Computed values

With r2SCAN, we obtain for La$_{3}$Ta$_{2}$P$_{2}$N$_{4}$ (#139) a density of 7.80 g/cm³, an energy above competing phases of 50 meV/atom, a cohesive energy of 6.43 eV/atom and a states at Fermi level of 0.15 per eV per atom.
With r2SCAN, we obtain for SmCuAl (#189) a root-mean-square Fermi velocity of 3.21 10⁵ m/s, a plasma frequency along a of 2.67 eV, a plasma frequency along b of 2.67 eV and a plasma frequency along c of 3.65 eV.